Computed values

HSE06 hybrid DFT run on monoclinic ZrO2 in P21/c, Mn on Zr's site, charge +1, spin 2, about C1 symmetry, nucleus: O with 1 Mn at 2.05 Å and 3 Zr at 2.16 to 2.48 Å, 2.05 Å from the atom with the most spin finished: ¹⁷O principal hyperfine coupling constant (smallest in magnitude) = -1.43 MHz, oxygen-17 hyperfine interaction tensor eigenvalue with the middle absolute value = -1.85 MHz, largest-magnitude principal value of the ¹⁷O hyperfine tensor = 4.07 MHz, core-polarization contribution to the ¹⁷O isotropic hyperfine coupling constant = -0.58 MHz
HSE06 hybrid DFT run on monoclinic HfO2 in P2_1/c, monoclinic, In_Hf–Lu_Hf pair, charge -1, spin 1/2, about C1 symmetry, nucleus: O with 2 Hf at 2.00 to 2.09 Å and 1 Lu at 2.15 Å, 2.83 Å from the atom with the most spin (remark: this charge is never the stable one) finished: ¹⁷O principal hyperfine coupling constant (smallest in magnitude) = -0.48 MHz, oxygen-17 hyperfine interaction tensor eigenvalue with the middle absolute value = -0.60 MHz, largest-magnitude principal value of the ¹⁷O hyperfine tensor = -12.6 MHz, core-polarization contribution to the ¹⁷O isotropic hyperfine coupling constant = 3.20 MHz